{"formula": "orthorhombic CoCrSe2", "sg": "Pmm2, no. 25", "xc": "r²SCAN+rVV10", "vacuum potential jump across the isolated layer [eV]": 0.06, "single-layer total magnetization [μB per formula unit]": 1, "monolayer thickness t (top to bottom atomic plane) [angstrom]": 2.89, "interlayer distance in the bulk crystal [angstrom]": 5.52, "closest interlayer contact distance [angstrom]": 3.80}